Task: estimate the ωB97X-D3(BJ) result for the saddle point for the gas-phase Ti(CH3)Cl3 + SiHCl3 → Ti(SiCl3)Cl3 + CH4 silylation reaction (on the singlet surface).
Answer: r_H–C (forming bond) 1.47 angstrom and H–C Mayer bond order (forming bond) 0.32

Q: What does r2SCAN + T-matrix and Boltzmann transport give for a Fe interstitial in zinc-blende AlSb (defect charge +1, spin moment 3 μ_B, phonon-electron scattering not included) (remark: this method missed its lab check on dopants that give free carriers; the defect's scattering is probably a little low; leaves out scattering by the defect's spin or reorientation)?
A: The defect concentration n_d that lowers κ_L by 10% at 300 K is 7.1e+18 cm⁻³ and the defect concentration n_d that lowers κ_L by 50% at 300 K is 1e+20 cm⁻³.

Task: estimate the RPBE//r2SCAN+rVV10 result for the etch step (*C)2(*CH)CH + OH(g) → (*C)2(*CH)C• + H2O(g) (OH• taking H) on diamond(100)-(2×1), with one H on each dimer atom (1.01 nm² cell) (remark: r2SCAN+rVV10 missed its lab check on barriers; no saddle was found; semilocal DFT tends to lower or remove radicals' barriers; the barrier from the intact adsorbed state is unknown).
Answer: overall barrier including desorption (largest rise from any state to a later one) 0.10 eV

Q: What does r2SCAN+rVV10 give for α-quartz SiO2(10-10) with 7.6 vicinal silanols per nm², after replacing 2.3 OH per nm² by F (1.31 nm² surface cell)?
A: The change in vacuum level on surface modification, aligned to the potential in the slab interior is -0.05 eV.

Q: What does r2SCAN+rVV10 give for a single H atom on free-standing graphene with a divacancy whose 4 edge carbons are substituted by N (remark: r2SCAN+rVV10 missed the one such barrier measured; the atom falls into the opening, which then holds it; leaving the opening costs more)?
A: The energy barrier for passing through the sheet from the landing site is 0.00 eV.

Q: What does ωB97M-V//r2SCAN+rVV10 give for the reaction Mn* + Cl* + HI(g) → MnI* + HCl(g) at a top Mn atom (originally bonded to 5 Cl) on MnCl2 surface with (10-14) orientation (1.58 nm² surface cell) (remark: not checked against measurements)?
A: The ΔE of ligand uptake is -0.10 eV.

Task: estimate the r2SCAN meta-GGA result for 2H-CdS (P6₃mc) with Br substituting for 1.39% of the S, 2.8×10²⁰ cm⁻³ (periodic dopant array, charge state q = 0, cell fixed to the undoped r2SCAN+rVV10 lattice, no SOC) (remark: not checked against measurements).
Answer: energy shift of the top of the valence band on doping, with the cores of the host atoms lined up -0.018 eV, remaining spectral weight at the top of the valence band 98 %, VBM weight on Br 0.1 %, shift of the conduction band minimum on doping, referenced to the host atomic cores -0.028 eV, spectral weight P_Km(k) of the conduction band edge state 99 % and proportion of the CBM wavefunction residing on Br 0.4 %

Q: What does DFT (PBEsol) give for polar orthorhombic (Pca21) Hf0.5Zr0.5O2 with Sc on 6.25% of the cation sites and Cl on 3.12% of the anion sites (stress-free, one quasi-random Hf15Zr15Sc2O62Cl2 cell) (remark: not checked against measurements)?
A: The unit-cell dimension a is 5.268 angstrom, the lattice constant b is 5.059 angstrom and the unit-cell parameter c is 5.080 angstrom.